Computed values

Task: estimate the HSE06 ΔSCF on r2SCAN+rVV10 geometries result for an N atom (in C8H25HfN4; bonded to H, 2 C and Hf; donating an H bond to O) of reacted Hf(NMe2)4 (turned into C8H25HfN4 (with H from the slab, on N and O)) on aminated monoclinic HfO2(001), with 3.8 bridging NH2 and 3.8 bridging OH per nm² (coverage 0.95 per nm²) (remark: its lab check passed, but had no case like this; the surface is metastable, as it has a lower form; other products may be lower).
Answer: BE(N 1s) relative to E_vac of the surface prior to adsorption (single-line experimental calibration) 404.03 eV

Q: What does DFT-r2SCAN give for Si on Ga's site at the Ga core of the perfect 60° dislocation in GaP (space group F-43m) (Burgers vector 1/2⟨110⟩, line along ⟨110⟩, glide plane (111), core structure: glide set, with a 5/7 ring and a single period, one defect per 15.4 Å of line) (remark: this method missed its lab check in Si; includes the potential of a charged line, which depends on the cell)?
A: The segregation energy to the dislocation with EF at VBM + 0.22 eV, sign chosen so that positive means attraction is 0.40 eV and the segregation energy to the dislocation with EF at VBM + 1.11 eV, sign chosen so that positive means attraction is 1.23 eV.

Task: estimate the DFT-HSE06 result for Pb-site Nb in rock-salt PbS (remark: this method missed its lab check on levels).
Answer: ZPL energy for hole capture by the +2 charge state 0.55 eV, relaxation energy E_rel (hole capture, initial charge +2) 0.25 eV, avg. phonon energy (h⁺ capture at q = +2) 31 meV, lower bound on the HR factor for hole capture at charge +2 7.9, crossing-point barrier for nonradiative multiphonon hole capture by the center in charge state +2 0.09 eV and free-to-bound emission peak (radiative hole capture, initial q = +2) 0.30 eV

Q: What does G0W0@ωB97X-D3(BJ)//ωB97X-D3(BJ) give for gaseous CF3CH2OH (name: 2,2,2-trifluoroethanol)?
A: The binding energy of occupied level 1 counted down from the HOMO, degenerate levels counted once is 12.0 eV, the binding energy of occupied level 2 counted down from the HOMO, degenerate levels counted once is 13.6 eV, the binding energy of occupied level 3 counted down from the HOMO, degenerate levels counted once is 15.3 eV, the binding energy of occupied level 4 counted down from the HOMO, degenerate levels counted once is 15.4 eV, the binding energy of occupied level 5 counted down from the HOMO, degenerate levels counted once is 15.7 eV and the binding energy of occupied level 6 counted down from the HOMO, degenerate levels counted once is 16.0 eV.